Simulation summary

crystal & symmetry & system & theory & remark & surface energy [J/m^2] \\
\hline
AlIn2Sb3 (100) & Pmmn & t_film = 7.5 Å & hybrid DFT (HSE06) & doubtful: it includes the strain energy of another functional's geometry & 0.46 \\
CuKFCl2 (100) & I4/mcm & t_film = 10.5 Å & DFT (PBEsol) & - & 0.22 \\
Al2AgTi (110) & P4mm & t_film = 4.2 Å & PET-OMat-S (machine-learned potential) & - & 1.14 \\
Mg2GeSi2O8 & C2/m & (001) surface, 7.6 Å film & MACE-MPA-0 (machine-learned potential) & - & 1.24 \\
ZnAg2Ca3 (100) & Cmmm & t_film = 12.8 Å & rev-vdW-DF2 & doubtful: it includes the strain energy of another functional's geometry & 0.75 \\
AuBaO2 (11-20) & P63/mmc & t_film = 4.2 Å & WC & doubtful: it includes the strain energy of another functional's geometry & 0.43 \\
AlMn5Nb4 (110) & P4/mmm & t_film = 4.3 Å & DFT (PBEsol) & - & 2.42 \\
InAgMg2Se4 (010) & Cm & t_film = 8.5 Å & hybrid DFT (HSE06) & - & 0.35 \\